Tl<sub>4</sub>ScBr<sub>7</sub> (C2/m) by r2SCAN+rVV10 shifted to the HSE06 gap → refractive index at 589 nm at 25° to the c axis 2.17, n (E ∥ b, λ = 589 nm) 2.22, RI at 589 nm (vibration direction 40° from a) 2.28
HgPoCl (C2/m) by r2SCAN shifted to the HSE06 gap with spin–orbit coupling → n (E ∥ b, λ = 589 nm) 2.91, refractive index at 589 nm at 36° to the c axis 2.55, RI at 589 nm (vibration direction 42° from a) 3.57
SmGdO<sub>2</sub>Se (P3m1) by r2SCAN shifted to the HSE06 gap → n(E ⊥ c) at 589 nm 2.32, refractive index n<sub>c</sub> at 589 nm 2.36
C<sub>6</sub>H<sub>14</sub>N<sub>4</sub>S<sub>2</sub> (P-1) by r2SCAN+rVV10 shifted to the HSE06 gap → RI at 589 nm (vibration direction 57° from a) 1.60, refractive index at 589 nm at 23° to the c axis 1.81, RI at 589 nm (vibration direction 33° from a) 1.83
K<sub>3</sub>Mg<sub>2</sub>PaS<sub>6</sub> (C2/m) by r2SCAN shifted to the HSE06 gap → refractive index along c* at a wavelength of 589 nm 2.13, n (E ∥ b, λ = 589 nm) 2.24, a-axis refractive index at 589 nm 2.25
Li<sub>2</sub>MnNpCl<sub>8</sub> (P2/m) by r2SCAN+U+rVV10 shifted to the HSE06 gap → RI at 589 nm (vibration direction 36° from a) 1.85, n (E ∥ b, λ = 589 nm) 1.90, refractive index at 589 nm at 40° to the c axis 1.91
Cl4 Re1 S1 Te1 (I$\bar{4}$) by r2SCAN+rVV10 shifted to the HSE06 gap → n(E ⊥ c) at 589 nm 2.48, refractive index n<sub>c</sub> at 589 nm 2.41
PbBiIO<sub>6</sub> (P312) by r2SCAN shifted to the HSE06 gap with spin–orbit coupling → n(E ⊥ c) at 589 nm 2.39, refractive index n<sub>c</sub> at 589 nm 2.21
C<sub>6</sub>H<sub>13</sub>O<sub>3</sub>P (P2<sub>1</sub>/m) by r2SCAN+rVV10 shifted to the HSE06 gap → refractive index at 589 nm at 23° to the c axis 1.58, RI at 589 nm (vibration direction 37° from a) 1.60, n (E ∥ b, λ = 589 nm) 1.60
Ba<sub>5</sub>Dy<sub>8</sub>Zn<sub>4</sub>O<sub>21</sub> (I4/m) by r2SCAN shifted to the HSE06 gap → n(E ⊥ c) at 589 nm 2.02, refractive index n<sub>c</sub> at 589 nm 2.01
Cl3 F1 U1 (C2/m) by r2SCAN+rVV10 shifted to the HSE06 gap → RI at 589 nm (vibration direction 58° from a) 1.86, refractive index at 589 nm at 11° to the c axis 1.90, n (E ∥ b, λ = 589 nm) 2.00
BaB<sub>2</sub>S<sub>4</sub> (Cc) by r2SCAN shifted to the HSE06 gap → RI at 589 nm (vibration direction 47° from a) 2.18, n (E ∥ b, λ = 589 nm) 2.27, refractive index at 589 nm at 27° to the c axis 2.30
NaTiVO<sub>5</sub> (C2/c) by r2SCAN shifted to the HSE06 gap → principal refractive index at 589 nm (axis close to the bc-plane normal) 2.15, n (E ∥ b, λ = 589 nm) 2.19, refractive index at 589 nm at 7° to the c axis 2.37
Er<sub>2</sub>Te<sub>4</sub>O<sub>11</sub> (C2/c) by r2SCAN shifted to the HSE06 gap → refractive index at 589 nm at 46° to the c axis 2.01, n (E ∥ b, λ = 589 nm) 2.15, RI at 589 nm (vibration direction 30° from a) 2.27
KTlO (C2/m) by r2SCAN shifted to the HSE06 gap → refractive index at 589 nm at 31° to the c axis 2.37, RI at 589 nm (vibration direction 47° from a) 2.39, n (E ∥ b, λ = 589 nm) 2.41
Tl<sub>2</sub>TeAt<sub>4</sub> (I4/mmm) by r2SCAN+rVV10 shifted to the HSE06 gap → n(E ⊥ c) at 589 nm 3.96, refractive index n<sub>c</sub> at 589 nm 2.49
Rb<sub>2</sub>HfBr<sub>4</sub>Cl<sub>2</sub> (C2/m) by r2SCAN+rVV10 shifted to the HSE06 gap → principal refractive index at 589 nm (axis close to the bc-plane normal) 1.85, refractive index at 589 nm at 5° to the c axis 1.90, n (E ∥ b, λ = 589 nm) 1.90
orthorhombic Sr2ErCu2GaO7 (Ima2) by r2SCAN shifted to the HSE06 gap → a-axis refractive index at 589 nm 1.93, n (E ∥ b, λ = 589 nm) 2.36, refractive index n<sub>c</sub> at 589 nm 2.34
PtCOCl<sub>2</sub> (P4<sub>2</sub>/m) by r2SCAN+rVV10 shifted to the HSE06 gap → n(E ⊥ c) at 589 nm 2.24, refractive index n<sub>c</sub> at 589 nm 1.82
KCaAsS<sub>4</sub> (P2<sub>1</sub>/m) by r2SCAN+rVV10 shifted to the HSE06 gap → refractive index at 589 nm at 31° to the c axis 2.16, n (E ∥ b, λ = 589 nm) 2.22, RI at 589 nm (vibration direction 13° from a) 2.24
C<sub>22</sub>H<sub>42</sub>N<sub>4</sub>NiO<sub>6</sub> (P-1) by r2SCAN+rVV10 shifted to the HSE06 gap → RI at 589 nm (vibration direction 7° from a) 1.59, refractive index at 589 nm at 58° to the c axis 1.62, refractive index at 589 nm at 35° to the c axis 1.64
In<sub>3</sub>SeF<sub>7</sub> (P3m1) by r2SCAN+rVV10 shifted to the HSE06 gap → n(E ⊥ c) at 589 nm 1.63, refractive index n<sub>c</sub> at 589 nm 1.64
LiSrCuF<sub>6</sub> (P312) by r2SCAN shifted to the HSE06 gap → n(E ⊥ c) at 589 nm 1.57, refractive index n<sub>c</sub> at 589 nm 1.56
La<sub>2</sub>NHTe (I-4m2) by r2SCAN shifted to the HSE06 gap → n(E ⊥ c) at 589 nm 3.00, refractive index n<sub>c</sub> at 589 nm 2.98
FrTbZnSe3 (Cmcm) by r2SCAN+rVV10 shifted to the HSE06 gap → a-axis refractive index at 589 nm 2.48, n (E ∥ b, λ = 589 nm) 2.35, refractive index n<sub>c</sub> at 589 nm 2.49
CuSb<sub>2</sub>Xe<sub>4</sub>F<sub>20</sub> (I-4) by r2SCAN+rVV10 shifted to the HSE06 gap → n(E ⊥ c) at 589 nm 1.54, refractive index n<sub>c</sub> at 589 nm 1.53
InSe<sub>3</sub> (P1) by r2SCAN+rVV10 shifted to the HSE06 gap → refractive index at 589 nm at 36° to the c axis 2.86, n(589 nm, E nearly ⊥ ac) 3.49, RI at 589 nm (vibration direction 32° from a) 3.73
Na<sub>2</sub>TbTmSe<sub>4</sub> (P2/m) by r2SCAN+rVV10 shifted to the HSE06 gap → refractive index along c* at a wavelength of 589 nm 2.40, n (E ∥ b, λ = 589 nm) 2.58, a-axis refractive index at 589 nm 2.58
AlSiPo (R-3m) by r2SCAN shifted to the HSE06 gap with spin–orbit coupling → n(E ⊥ c) at 589 nm 3.89, refractive index n<sub>c</sub> at 589 nm 3.54
Mn<sub>3</sub>SnO<sub>6</sub> (Pc) by r2SCAN+U shifted to the HSE06 gap → refractive index at 589 nm for light polarized nearly perpendicular to the ab plane 2.19, RI at 589 nm (vibration direction 8° from a) 2.72, n (E ∥ b, λ = 589 nm) 3.18
Pb2Cd3(SeO3)4I2 (P2/c) by r2SCAN shifted to the HSE06 gap with spin–orbit coupling → refractive index at 589 nm at 52° to the c axis 2.05, RI at 589 nm (vibration direction 23° from a) 2.17, n (E ∥ b, λ = 589 nm) 2.20
Cs<sub>2</sub>CrCl<sub>5</sub>·4H<sub>2</sub>O (C2/c) by r2SCAN+U shifted to the HSE06 gap → RI at 589 nm (vibration direction 26° from a) 1.57, n (E ∥ b, λ = 589 nm) 1.59, refractive index at 589 nm at 55° to the c axis 1.68